First-principles data

With GGA-PBEsol, we obtain for LuPaIr2 in P2_1/c a volume of 19.9 Å³ per atom.
With r²SCAN, we obtain for AcPtH5 in P2_1 a volume of 11.6 Å³ per atom.